Cu2GeF8 (C2/m, monoclinic) by r2SCAN+rVV10 → energy of formation -2.15 eV per atom
SrInGa3 (Cmcm) by r2SCAN → energy of formation -0.41 eV per atom
EuPtSbO6 (P-31c) by r2SCAN → energy of formation -1.77 eV per atom
La2AgAu3Zn4 (P-4m2, tetragonal) by r2SCAN → energy of formation -0.54 eV per atom
Fr2KU2Si4O14 (Cmmm, orthorhombic) by r2SCAN+U → energy of formation -3.11 eV per atom
RaGa2Po4 (I422) by r2SCAN+rVV10 → energy of formation -0.67 eV per atom
Ca5Sb2Te2 (Cmce, orthorhombic) by r2SCAN+rVV10 → energy of formation -1.52 eV per atom
ordered BaPd2Sn1.5Ge0.5 (P-4m2, tetragonal) by r2SCAN → energy of formation -0.71 eV per atom
C3H3CuN2 (P21/c, monoclinic) by r2SCAN+rVV10 → energy of formation 0.09 eV per atom
Ba2Ag2Au (Amm2, orthorhombic) by r2SCAN → energy of formation -0.43 eV per atom
La2CoRu3 (R-3m, rhombohedral) by r2SCAN → energy of formation -0.10 eV per atom
Ba2NpF8 (C2/m, monoclinic) by r2SCAN+U → energy of formation -4.12 eV per atom
YSc2Ni9 (R-3m, rhombohedral) by r2SCAN → energy of formation -0.41 eV per atom
SrGe3S4 (Pm, monoclinic) by r2SCAN → energy of formation -0.77 eV per atom
YbCuBi (P63mc, hexagonal) by r2SCAN → energy of formation -0.55 eV per atom
Cs3Ca2USe6 (C2/m, monoclinic) by r2SCAN+rVV10 → energy of formation -1.80 eV per atom
Ag3SnTe3 (R-3, rhombohedral) by r2SCAN+rVV10 → energy of formation -0.11 eV per atom
C18H18N4O10S2 (P-1, triclinic) by r2SCAN+rVV10 → energy of formation -0.31 eV per atom
V5Mn4Rh (P4/mmm, tetragonal) by r2SCAN → energy of formation -0.24 eV per atom
Ce2Ge3O9 (P-1, triclinic) by r2SCAN+U → energy of formation -2.68 eV per atom
LiGaVO4 (C2/m, monoclinic) by r2SCAN+U → energy of formation -2.32 eV per atom
CsAu(SeO4)2 (C2/m, monoclinic) by r2SCAN → energy of formation -0.80 eV per atom
W2Ni5Ir2 (P-1, triclinic) by r2SCAN → energy of formation -0.07 eV per atom
SmIr2B2 (Fddd, orthorhombic) by r2SCAN → energy of formation -0.85 eV per atom
ScBr4 (C2/m) by r2SCAN+rVV10 → energy of formation -1.51 eV per atom
Sc2GeC (P63/mmc, hexagonal) by r2SCAN → energy of formation -0.75 eV per atom
Sc4AuC2 (Cmcm, orthorhombic) by r2SCAN → energy of formation -0.64 eV per atom
Hf3Zr3ZnBi2 (P-62m, hexagonal) by r2SCAN → energy of formation -0.37 eV per atom
Ca6Ag2Al (Fmmm) by r2SCAN → energy of formation -0.19 eV per atom
YThPt6 (P4/mmm, tetragonal) by r2SCAN → energy of formation -1.12 eV per atom
La12Co6Zn (Im-3, cubic) by r2SCAN → energy of formation -0.02 eV per atom
Ca8PtIn2 (C2/m) by r2SCAN → energy of formation -0.47 eV per atom